{"formula": "NbMoSe5", "sg": "P2_1/m", "xc": "r2SCAN+rVV10", "ρλ product along the least favorable axis [×10⁻¹⁶ Ω m²]": 835}